With DD-r2SCAN, we obtain for the Ge_{C}-v_{C} associate in diamond (carbon) (most stable configuration of each charge state) an algebraically smallest eigenvalue of Pij, the elastic dipole tensor, in the 0 charge state (positive if the crystal expands) of -14.1 eV, a second-largest principal component of the elastic dipole tensor for charge state 0 (positive if the defect expands the lattice) of 30.0 eV and a maximum eigenvalue of the elastic dipole tensor Pij for q = 0 (positive = expansive) of 30.0 eV.
Calculations on Ge (space group Fd-3m) (in tension along [100], other stresses relaxed) with DFT-r2SCAN yield an E_strain at tensile strain ε = 1% of 0.7 meV atom⁻¹, an E_strain at tensile strain ε = 2.5% of 4.6 meV atom⁻¹, an E_strain at tensile strain ε = 5% of 18.4 meV atom⁻¹, an E_strain at tensile strain ε = 7.5% of 41.1 meV atom⁻¹, an E_strain at tensile strain ε = 10% of 72.1 meV atom⁻¹ and an E_strain at tensile strain ε = 12.5% of 110.5 meV atom⁻¹.
With transition-state theory on rev-vdW-DF2//r2SCAN+rVV10 (no better than guessing on published processes), we obtain for the initial uptake of RuO4 after the inhibitor pyrrole (100 Pa; a full layer wherever it stays) on bare copper(111) versus amorphous SiO2, OH coverage 4.1 nm⁻² (at 10 Pa precursor) (remark: this method missed its lab check on sticking probabilities; first steps on ideal surfaces, not a film's selectivity; one patch of a glass that a learned potential made; the limits are for a further step that takes 1 s or no time; the slab has a lower form; this approach missed its lab check on selectivity; uptake on Cu(111) is rough; uptake on SiO2 is rough) a log10 uptake-rate ratio, Cu(111) over SiO2, at 150 °C (lower bound) of 12.2, a log10 uptake-rate ratio, Cu(111) over SiO2, at 250 °C (lower bound) of 10.7, a log10 uptake-rate ratio, Cu(111) over SiO2, at 350 °C (lower bound) of 9.6, an upper bound on log10 of the uptake-rate ratio, Cu(111) to SiO2, at 150 °C of 24.7, an upper bound on log10 of the uptake-rate ratio, Cu(111) to SiO2, at 250 °C of 23.1 and an upper bound on log10 of the uptake-rate ratio, Cu(111) to SiO2, at 350 °C of 21.9.
With RPBE//rev-vdW-DF2, we obtain for the reaction Al(CH3CH(CH2)CH3)3I* → Al(CH3CH(CH2)CH3)2I* + CH3CH(CH2)CH3* on Al-terminated Al3Ti(110) an activation energy from the adsorbed reactant of 1.32 eV.
With r2SCAN+rVV10, we obtain for a surface Hf atom (bonded to 6 O, and to C of the adsorbate; 1.5 Å below the adsorbate-free surface's top heavy atom; one of 2 alike) beside intact adsorbed MgCp2 on monoclinic HfO2(-111) hydroxylated to 2.3 bridged and 2.3 terminal OH groups/nm² (θ = 0.76 nm⁻²) (remark: partly dissociated, with a bond stretched by over 18%) a distance from Hf to its nearest bonded O neighbour of 2.03 Å, a longest Hf–O bond length of 2.26 Å and a hafnium–carbon bond distance to the adsorbate of 2.58 Å.
Calculations on thermal ALD of molybdenum on Mo(110) with MoOCl4 as the precursor, followed by CH3CH2I and then H2 (doses: 10 Pa for 2 s then 100 Pa for 10 s then 100 Pa for 10 s, with 5 s purges) with a mean-field microkinetic model on RPBE//rev-vdW-DF2 (worse than guessing on published processes) (remark: this model missed its lab check; saturation is unsure, as dense layers rebuild the surface; no growth of Mo, with solid Mo4O11 favoured; that may be false, as this functional puts deposition too far uphill) yield a net Mo GPC at 100 °C of 0.00 atoms/nm², a net Mo GPC at 200 °C of 0.00 atoms/nm² and a net Mo GPC at 300 °C of 0.00 atoms/nm².
With harmonic transition-state theory on optB88-vdW//rev-vdW-DF2, we obtain for Co adatom formation via Co(CH3N(CH2)CH2CH2N(CH3)CH3)* → Co* + CH3N(CH2)CH2CH2N(CH3)CH3* on the Si-terminated (111) face of CoSi2 (remark: the same calculation in rev-vdW-DF2 missed its lab check on barriers) a log10(kf/s⁻¹) at 200 °C of 3.9, a log10(kf/s⁻¹) at 300 °C of 5.5, a log10(kf/s⁻¹) at 400 °C of 6.7 and a log10 of the backward rate constant in site⁻¹ s⁻¹ at 300 °C and unit coverages of 9.1.
Calculations on gaseous WO(NMe2) (name: (dimethylamido)oxotungsten) with r2SCAN-D4//ωB97X-D3(BJ) (remark: the doublet is spin-contaminated, so the true gap may differ much) yield a doublet-state electronic energy with respect to the quartet state of 0.18 eV.
With PBE0-D3(BJ)//ωB97X-D3(BJ), we obtain for the gas-phase dissociative electron attachment e⁻ + MeOH → OCH3 + H⁻ (parent molecule: methanol) (remark: not checked against measurements) a thermodynamic threshold (T = 0 K) of 3.61 eV.
With DFT-r2SCAN, we obtain for wurtzite ZnO doped with 50% Mg on the cation sites ((0001)-oriented film at 0% biaxial strain, single Zn24Mg24O48 special quasirandom structure) (remark: the same calculation in r2SCAN+rVV10 missed its lab check) an electronic dielectric constant in the basal plane of 3.38 and a high-frequency relative permittivity ε∞ along c of 3.45.
With DFT-r2SCAN, we obtain for the Cu adatom on Al-terminated θ-CuAl2(110) (top atoms shifted to the lowest form found in the cut's own cell) (remark: not checked against measurements) an E_f^eff at 300 °C (relative to stoichiometric bulk) of 0.48 eV.
With DD-PBE0 on HSE06 geometries, we obtain for the Si_{N}-H_{i} associate in β-silicon nitride (charge -1, spin 1/2, on the N site with 3 Si at a mean 1.74 Å, about C1 symmetry, nucleus: Si with 4 N at 1.70 to 1.74 Å, 4.05 Å from the atom with the most spin) (remark: this charge is never the stable one; the isotropic part lacks core polarization) an isotropic part of the ²⁹Si hyperfine tensor of -17.5 MHz and an anisotropic part b of the silicon-29 hyperfine interaction (where A∥ = a + 2b) of -0.81 MHz.
With scalar-relativistic Hartree-Fock, we obtain for the Ba–Hg pair (neutral atoms, isolated) (pair energy minus the sum of the isolated-atom energies, lowest state found) (remark: not checked against measurements) a pair potential V(r) at r = 0.4 Å of 9326.8 eV, a pair potential V(r) at r = 0.45 Å of 6548.3 eV, a pair potential V(r) at r = 0.5 Å of 4757.3 eV, a pair potential V(r) at r = 0.6 Å of 2662.7 eV, a pair potential V(r) at r = 0.7 Å of 1546.9 eV and a pair potential V(r) at r = 0.8 Å of 949.1 eV.
With RPBE on rescaled r2SCAN geometries, we obtain for a free-standing wire, 0.56 nm across and running along [100], of cubic nickel monoaluminide (space group Pm-3m) (6 atoms/cell, cell formula Al3Ni3) (remark: this method missed its lab check on elements' work functions) a Φ of 4.24 eV.
Calculations on the gas-phase dissociative electron attachment e⁻ + BMe2(PH3) → BMe(PH3)⁻ + CH3 with CCSD(T)//ωB97X-D3(BJ) (remark: not checked against measurements) yield a thermodynamic threshold (T = 0 K) of 3.55 eV.
Calculations on the aqueous [SeO4]²⁻ ion (tetrahedral geometry, singlet state) with ωB97M-V/SMD//B3LYP-D4 with no outer waters yield a q_IAO(Se) of 2.48 e and a mean intrinsic atomic orbital (IAO) charge per oxo group of -1.12 e.
With DFT-r2SCAN, we obtain for the point defect W_{Al} in α-aluminum fluoride (space group R-3c) a d_min(W–F), q = 0 of 2.03 Å, a W dopant offset from the lattice site at q = 0 of 0.00 Å, a d_min(W–F), q = -1 of 1.96 Å, a W dopant offset from the lattice site at q = -1 of 0.51 Å, a d_min(W–F), q = -2 of 1.98 Å and a W dopant offset from the lattice site at q = -2 of 0.83 Å.
Calculations on O-deficient monoclinic ZrO2 (P21/c) with 6.25% of O sites vacant and uncompensated (Zr32O60 supercell, cell shape and volume relaxed to zero stress) with r2SCAN+rVV10 (remark: not checked against measurements) yield a calculated band gap Eg (counting any defect levels) of 0.8 eV.
With PBEsol ΔSCF on r2SCAN geometries, we obtain for the point defect P_{O} in monoclinic IGZO (space group P2/m) (Ga and Zn ordered in rows, charge -1, on the O site with 1 Zn at 1.98 Å and 3 In at 2.15 to 2.17 Å, atom: In with 5 O at 2.09 to 2.32 Å and 1 P at 2.39 Å, 2.4 Å from the defect) (remark: such values missed their lab check, which had only other elements) a ΔEB(In 3d) relative to the same site in the perfect lattice of -0.57 eV and an In 3d core-level shift with respect to the site-averaged pristine bulk value of -0.55 eV.
Calculations on the decomposition of *CHC to *CH and *C on I-modified Ru(0001) (I adatom coverage 5.9 nm⁻²) (1.02 nm² surface supercell) with RPBE//rev-vdW-DF2 yield an activation energy from the adsorbed reactant of 1.15 eV, a reverse reaction barrier with respect to separately adsorbed products of 1.40 eV and a change in transition-state energy from the clean surface, with both energies relative to the gas of 1.40 eV.
Calculations on BBB(a) → B2(a) + B(a) on the Rh(211) facet with rev-vdW-DF2 (remark: the saddle has no imaginary mode on a rigid slab) yield a dTS(B–B) of the breaking bond of 2.39 Å, a Q_ads^TS (Bader, net) of 0.51 e and a ZPE difference between transition state and initial state of -0.04 eV.
With DFT-HSE06, we obtain for an O vacancy with added 2 H near the interface of orthorhombic Hf0.5Zr0.5O2(100) on amorphous SiO2 (0.7 Å into the orthorhombic Hf0.5Zr0.5O2 from interface 1) (remark: one site in one model) an integrated spin density in charge state +1 of 1 μB and a largest atomic Hirshfeld spin population, on Zr, charge state +1 of 0.62 μB.
With ωB97M-V/SMD//B3LYP-D4 with no outer waters, we obtain for aqueous [MoO3(C2H3O2)(OH)]²⁻ (distorted trigonal bipyramidal, singlet, ligand bound by 1 carboxyl O; ligand, in any protonation state: acetate) a highest occupied MO energy of -9.568 eV, an E(LUMO) (may correspond to a diffuse state) of 0.992 eV, an implicit solvation energy of -814.2 kJ mol⁻¹ and a magnitude of the dipole moment with the center of mass as origin of 2.26 D.
Calculations on B on Si's site next to a vacancy of O in α-quartz SiO2 (space group P3221) (net spin 1 μB at charge 0 and 0 μB at charge -1) with DD-r2SCAN (remark: the pair isn't bound at some charges; one vibration describes it poorly; such barriers missed their lab check, and real ones can be far lower) yield a height of the crossing point above the initial-state minimum in the configuration coordinate diagram, electron capture at q = 0 of 0.96 eV and a Marcus activation energy for electron capture by the defect in charge state 0 of 0.05 eV.